Computed values

[revPBE] RhCu (P6̄m2, hexagonal), +2% biaxial strain in the (0001) plane, other dimensions held: theoretical band gap = 0.0 eV
[DFT (r2SCAN)] La₂ScFeO₆ (R3̄, rhombohedral): net magnetic moment = 0.1 μB/atom
[DFT (PBE)] Te3MoO12 (R-3), +1% biaxial strain in the (0001) plane: volume = 13 Å³/atom
[DFT (r2SCAN)] ordered Ba₀.₅Ca₁.₅AlNbO₆ (I4mm, tetragonal), on the lattice of BaSr3Al2Nb2O12: mean distance to the nearest neighbour = 2.078 Å, mean distance from the Ca site to its 12 nearest neighbours = 2.795 Å
[DFT (PBEsol)] Cu₂SnS₃ (Cm, monoclinic), Cm order (remark: doubtful: it includes the strain energy of another functional's geometry): formation energy = -0.3 eV/atom; vs measured: Cu2SnS3 (phase not stated): formation enthalpy = -263.79 kJ/mol (298 K, from measured reaction enthalpy plus reference data)
[DFT (r2SCAN)] Ba-I: density of states within about 0.2 eV of the Fermi level = 1.235 states/eV per atom, mean Fermi velocity = 3.969 10⁵ m/s, shear modulus (Hill average) = 6.14 GPa, Young's modulus (Hill average) = 14.83 GPa, elastic constant C11 = 12.80 GPa, elastic constant C12 = 6.23 GPa; vs measured: shear modulus = 4.84 GPa, Young's modulus = 12.8 GPa (A2, 298 K), C11 = 12.6 GPa (single crystal), C12 = 8 GPa (single crystal)
[DFT (PBE)] ordered W₀.₇₅Mo₀.₂₅Si₂ (C2/m, monoclinic), -1.5% biaxial strain in the (010) plane: density of states within about 0.4 eV of the Fermi level = 0.109 states/eV per atom
[PET-OMAD-S+D3(BJ) (machine-learned potential)] ordered Mg₀.₂₅Cd₀.₂₅Zn₀.₅Te (Pm, monoclinic), -2.25% biaxial strain in the (001) plane: volume = 29 Å³/atom